First-principles data

YCo2AlC [Cmcm], Hf substituting for Y, 1 in 6; r²SCAN; density of states within about 0.4 eV of the Fermi energy: 0.544 states/eV per atom
Ge2Sb4SeTe7 [Pm], neutral Se-on-Sb antisite (site 1 of 4), 28-atom cell, from the pure elements; r²SCAN (remark: doubtful: it includes the strain energy of another functional's geometry); defect formation enthalpy ΔH_f: 0.8 eV
Sn3NiSr [I4mm]; HSE; density of states within about 0.4 eV of the Fermi energy: 0.284 states/eV per atom
Au2MnNb [P4/mmm], neutral vacant Au site, 32-atom simulation cell; GGA-PBEsol; mean radial shift ⟨Δr⟩ of the defect's first neighbours (negative if inward): -0.045 angstrom; largest displacement magnitude among host-lattice atoms: 0.053 angstrom
AlCuAg [P2_1/m]; vdW-DF-C09; density of states within about 0.2 eV of the Fermi energy: 0.274 states/eV per atom
Cu2GeS2Se [Imm2], (010) surface, 22.4 Å film; HISS; calculated min. direct gap: 1.158 eV
Zn2Pd3Nb [P4/mmm], (110) face, film 6.0 angstroms in thickness; optPBE-vdW; density of states within about 0.2 eV of the Fermi energy: 0.562 states/eV per atom
AlIrF6 [R-3]; LDA; calculated min. direct gap: 1.963 eV
Ti2NbCo [P4/mmm]; MVS; density of states within about 0.2 eV of the Fermi energy: 1.031 states/eV per atom; avg. Fermi velocity v_F: 2.786 10⁵ m/s
PdPtGe [P4/nmm], (100) surface, 3.8 Å film; GGA-PBEsol; surface energy per unit area: 1.4 J/m^2
AgCaGe2 [P2_1/m], (010) face, film 6.4 angstroms in thickness; r2SCAN+SOC (remark: doubtful: it includes the strain energy of another functional's geometry); surface energy per unit area: 0.7 J/m^2
SnSc2N [R-3m], (11-20) face, film 9.8 angstroms in thickness; optB88-vdW; calculated electronic band gap: 0.0 eV
NP-SnPdLa, (001) face, film 7.9 angstroms in thickness; GGA-PBEsol; electron work function: 3.0 eV
Ta2Nb5Co6 [R-3m], (10-11) surface, 12.6 Å film; GGA-PBEsol; electron work function: 4.3 eV
Y3Pd2Zn [P4/mmm], Co substituting for Pd, 1 in 8; GGA-PBEsol; density of states within about 0.4 eV of the Fermi energy: 0.707 states/eV per atom
InFeHf2 [P4/mmm], (110) face, film 10.7 angstroms in thickness; GGA-PBEsol; electron work function: 4.2 eV
MnAuZn6 [P4/mmm], Ag substituting for Zn (next to 4 Mn and 8 Zn), 16.7% Ag; HSE; density of states within about 0.4 eV of the Fermi energy: 0.242 states/eV per atom; near-E_F spin polarization: -17.40 %; total spin moment per cell: 4.29 Bohr magnetons; max. atomic spin moment m_s: 4.420 Bohr magnetons
Fe4TaHf5 [P4/mmm], (110) face, film 4.4 angstroms in thickness; PET-OMat-S (machine-learned potential); surface energy per unit area: 1.9 J/m^2
Mo5VTa6C2N6 [P4mm], middle dopant–dopant configuration; r²SCAN; d_min(V–V): 4.309 angstrom
NaO2Cl [C2/c]; HISS; calculated min. direct gap: 5.343 eV
Pt2Fe3, (001)-oriented slab, ~9 Å slab cut parallel to {100} of the cubic parent structure, with Co occupying the outermost Fe sites; MVS; density of states within about 0.2 eV of the Fermi energy: 1.091 states/eV per atom; near-E_F spin polarization: -74.28 %; max. atomic spin moment m_s: 3.225 Bohr magnetons
ordered Li2RhAl0.5Ga0.5 [P-4m2]; r²SCAN; reflectance R at λ = 589 nm: 68.36 %; n at 589 nm: 1.705; absorption index k at 193 nm: 1.106
ZnHf5 [P4/mmm]; GGA-PBEsol; formation energy from the elements: 0.0 eV/atom
SnY5Se4 [I4/m], I-on-Se substitution, sublattice concentration 1/12; r²SCAN; unit cell dimension a: 9.327 angstrom; c-axis length: 5.906 angstrom; doped-site bond distance d_avg, averaged over the 6 nearest neighbours: 3.183 angstrom; atomic volume change ΔΩ/Ω_0: 1.615 %